Simulation summary

| Formula | Space group | Theory | Calculated direct band gap [eV] |
|---|---|---|---|
| V₂Si₄O₁₁ | P1̄, no. 2 | r2SCAN+U | 1.72 |